First-principles data

Calculations on hexagonal MgN3Ta2 in P63/mcm, No. 193 with r2SCAN yield a density of 11.60 g/cm³, an energy above competing phases of -64 meV/atom, a cohesive energy of 6.74 eV/atom and a states at Fermi level of 0.00 per eV per atom. With r2SCAN, we obtain for orthorhombic AlFe2Nd in Pmma, No. 51 a density of 6.39 g/cm³, an energy above competing phases of 45 meV/atom and a states at Fermi level of 0.51 per eV per atom. With r2SCAN, we obtain for orthorhombic Ga7Ni2Y3 in Cmmm, No. 65 a density of 6.61 g/cm³, an energy above competing phases of 25 meV/atom, a cohesive energy of 4.13 eV/atom and a states at Fermi level of 0.44 per eV per atom. With r2SCAN, we obtain for monoclinic As2CoMn2Rh in Pm, No. 6 a density of 8.25 g/cm³, an energy above competing phases of 23 meV/atom, a cohesive energy of 4.13 eV/atom and a states at Fermi level of 0.46 per eV per atom. With r2SCAN+rVV10, we obtain for trigonal Al2Se4V in P-3m1, No. 164 a density of 4.28 g/cm³, an energy above competing phases of 5 meV/atom and a cohesive energy of 4.33 eV/atom. With r2SCAN, we obtain for tetragonal Au2CdLi in I-4m2, No. 119 a density of 12.46 g/cm³, an energy above competing phases of -24 meV/atom, a cohesive energy of 2.77 eV/atom and a states at Fermi level of 0.25 per eV per atom. With r2SCAN, we obtain for Co5Pt7 in Cm a density of 16.70 g/cm³, an energy above competing phases of 45 meV/atom, a cohesive energy of 5.38 eV/atom and a states at Fermi level of 0.61 per eV per atom. Calculations on hexagonal antiperovskite Ba3NSb with r2SCAN yield a density of 5.46 g/cm³, an energy above competing phases of -123 meV/atom and a cohesive energy of 3.78 eV/atom.